{"formula": "Cu4 Ni2 Pt1", "sg": "No. 2", "xc": "r2SCAN+rVV10", "remark": "doubtful: it includes the strain energy of another functional's geometry", "energy of mixing from PtNi6 and PtCu6 in the R-3 structure [meV/atom]": 36.64}